- third intermediate in the aqueous cleavage of the Si-N bond of Si(OSiH3)2(NH2)-NHSiH3 (a cluster model of silicon oxynitride) by F⁻, 3 further explicit waters, etchant at 1 mol/L, associative path; at this point: adduct: B3LYP-D4/C-PCM length of the Si–N bond to the leaving group 1.817 Å, Si–F bond distance (new bond) 1.739 Å, new bond–leaving group bond angle 90 degrees